Cd2Hg2Se3S (#6), at the lattice parameters of Mg2Hg2Se3S by Hartree-Fock => onset of strong absorption (10 per μm) 7.144 eV, reflectance at 589 nm 10.97 %, refractive index at 589 nm 1.991, extinction coefficient at 589 nm 0.000, refractive index at 193 nm 2.359, extinction coefficient at 193 nm 0.000
Ca2MgWO6 (P21/c) by r2SCAN => onset of strong absorption (10 per μm) 4.068 eV, reflectance at 589 nm 14.53 %, refractive index at 589 nm 2.232, extinction coefficient at 589 nm 0.000, refractive index at 193 nm 1.394, extinction coefficient at 193 nm 0.674
hexagonal WSi2, +2% [0001] uniaxial strain by SCAN => onset of strong absorption (10 per μm) 1.456 eV, reflectance at 589 nm 55.15 %, refractive index at 589 nm 6.164, extinction coefficient at 589 nm 1.911, refractive index at 193 nm 2.523, extinction coefficient at 193 nm 3.571; vs measured: unstrained WSi2 (C11b, I4/mmm): refractive index 3.793 (single crystal, at 400 nm, in the basal plane, reflectivity and ellipsometry)
cubic inverse perovskite Ca3GeO by HSE06 => onset of strong absorption (10 per μm) 1.434 eV, reflectance at 589 nm 32.99 %, refractive index at 589 nm 3.303, extinction coefficient at 589 nm 1.096, refractive index at 193 nm 0.890, extinction coefficient at 193 nm 1.492
Ga5H9 (gallium hydride) (#107), under 1 GPa pressure by evGW0@r2SCAN => onset of strong absorption (10 per μm) 4.871 eV, reflectance at 589 nm 12.05 %, refractive index at 589 nm 2.063, extinction coefficient at 589 nm 0.000, refractive index at 193 nm 2.854, extinction coefficient at 193 nm 1.693
zircon-type ScVO4 (#141), -2.4% [001] uniaxial strain by r2SCANh => onset of strong absorption (10 per μm) 4.867 eV, reflectance at 589 nm 14.49 %, refractive index at 589 nm 2.229, extinction coefficient at 589 nm 0.000, refractive index at 193 nm 2.543, extinction coefficient at 193 nm 0.939
BaBi2PdO5 (barium bismuth palladium oxide) (#127) by PBEsol => onset of strong absorption (10 per μm) 1.647 eV, reflectance at 589 nm 32.17 %, refractive index at 589 nm 3.062, extinction coefficient at 589 nm 1.247, refractive index at 193 nm 1.720, extinction coefficient at 193 nm 1.583
CaHfPb2O6 (calcium hafnium lead oxide) (#216) by r2SCAN => onset of strong absorption (10 per μm) 4.046 eV, reflectance at 589 nm 16.49 %, refractive index at 589 nm 2.368, extinction coefficient at 589 nm 0.000, refractive index at 193 nm 2.055, extinction coefficient at 193 nm 1.204